Calculated properties

When Co substitutionals on Si sites at the (101) TB in C54 TiSi2 (2.49 at./nm² of solute, a < b < c) is calculated with PBEsol + Landauer transport (remark: the same calculation in r2SCAN missed its lab check on pure metals' clean boundaries; the functionals differ widely on the added resistance; what a magnetic solute adds depends strongly on the functional; the functionals differ on the solute's moment; may not be converged), the spin-up RA product is 2.03 fΩ m² and the AR_↓ is 2.34 fΩ m². We ran PBEsol + Landauer transport on Mn substituting for Si at the Σ9 (221)[1-10] symmetric tilt grain boundary in fluorite CoSi2 (2.36 solute atoms per nm²) (remark: the same calculation in r2SCAN missed its lab check on pure metals' clean boundaries; what a magnetic solute adds depends strongly on the functional; may not be converged) and found that its spin-up RA product is 5.39 fΩ m² and its AR_↓ is 5.56 fΩ m².